First-principles data

When amorphous Sb30P9Se61 (at.%) is calculated with r²SCAN+rVV10 (remark: a learned potential made the glass), the density is 4.874 g/cm³, the Young's modulus is 18.8 GPa, the mean bond length is 2.561 Å and the formation energy is -0.140 eV/atom.
When amorphous W50B40Ir10 is calculated with DFT-r2SCAN (remark: a learned potential made the glass), the density is 15.90 g/cm³ and the formation energy is -0.00226 eV/atom.
We ran r²SCAN+rVV10 on amorphous P5Se51S44 (at.%) (remark: a learned potential made the glass) and found that its density is 3.190 g/cm³, its Young's modulus is 11.4 GPa, its mean coordination is 2.05, its mean bond length is 2.219 Å and its formation energy is 0.0784 eV/atom.
We ran r²SCAN+rVV10 on amorphous Ge16Sb45S39 (at.%) (remark: a learned potential made the glass) and found that its density is 4.665 g/cm³, its Young's modulus is 28.5 GPa, its mean coordination is 2.84, its mean bond length is 2.579 Å and its formation energy is -0.0781 eV/atom.
When amorphous TiO2–Bi2O3 (86.4 mol% TiO2, 13.6 mol% Bi2O3) is calculated with r²SCAN+rVV10 (remark: a learned potential made the glass), the density is 5.331 g/cm³, the Young's modulus is 100 GPa, the mean coordination of the cations is 5.72, the mean bond length is 2.044 Å and the formation energy is -2.91 eV/atom.
We ran r²SCAN+rVV10 on amorphous SiO2–K2O–Na2O (75.8 mol% SiO2, 18.6 mol% K2O, 5.6 mol% Na2O) (remark: a learned potential made the glass) and found that its density is 2.284 g/cm³, its Young's modulus is 38.8 GPa, its mean coordination of the cations is 4.88, its mean bond length is 2.205 Å and its formation energy is -2.78 eV/atom.
We ran r²SCAN+rVV10 on amorphous Ge29As41Te30 (at.%) (remark: a learned potential made the glass) and found that its density is 5.232 g/cm³, its Young's modulus is 28.9 GPa, its mean coordination is 3.00, its mean bond length is 2.565 Å and its formation energy is 0.0908 eV/atom.
We ran r²SCAN+rVV10 on amorphous Ta52Ba30Te18 oxide (remark: a learned potential made the glass) and found that its density is 6.602 g/cm³, its Young's modulus is 53.0 GPa, its mean coordination of the cations is 6.17, its mean bond length is 2.306 Å and its formation energy is -2.81 eV/atom.
We ran DFT-r2SCAN on amorphous Fe60Co29Ta11 (at.%) (remark: a learned potential made the glass) and found that its density is 9.482 g/cm³, its mean coordination is 12.7, its mean bond length is 2.611 Å and its formation energy is 0.0649 eV/atom.
We ran r²SCAN+rVV10 on amorphous TiO2–Al2O3 (94.7 mol% TiO2, 5.3 mol% Al2O3) (remark: a learned potential made the glass) and found that its density is 3.858 g/cm³, its Young's modulus is 128 GPa, its mean coordination of the cations is 5.55, its mean bond length is 1.932 Å and its formation energy is -3.28 eV/atom.
We ran DFT-r2SCAN on amorphous Cu75La25 (remark: a learned potential made the glass) and found that its density is 7.609 g/cm³, its mean bond length is 2.879 Å and its formation energy is -0.0909 eV/atom.
We ran r²SCAN+rVV10 on amorphous As20Ge17Se63 (remark: a learned potential made the glass) and found that its density is 4.242 g/cm³, its Young's modulus is 15.0 GPa, its mean coordination is 2.54, its mean bond length is 2.404 Å and its formation energy is -0.121 eV/atom.
When amorphous Ti73Bi27 oxide is calculated with r²SCAN+rVV10 (remark: a learned potential made the glass), the density is 5.522 g/cm³, the Young's modulus is 88.9 GPa, the mean coordination of the cations is 5.69, the mean bond length is 2.056 Å and the formation energy is -2.84 eV/atom.
We ran r²SCAN+rVV10 on amorphous As46Sb24Te25Se5 (at.%) (remark: a learned potential made the glass) and found that its density is 5.503 g/cm³, its Young's modulus is 26.6 GPa, its mean coordination is 2.77, its mean bond length is 2.667 Å and its formation energy is 0.0704 eV/atom.
When amorphous Fe75B20Co5 is calculated with DFT-r2SCAN (remark: a learned potential made the glass), the density is 7.386 g/cm³, the mean coordination is 12.2, the mean bond length is 2.469 Å and the formation energy is 0.0297 eV/atom.
When amorphous Zn72In28 oxide is calculated with r²SCAN+rVV10 (remark: a learned potential made the glass), the density is 6.027 g/cm³, the Young's modulus is 99.7 GPa, the mean coordination of the cations is 4.51, the mean bond length is 2.041 Å and the formation energy is -1.61 eV/atom.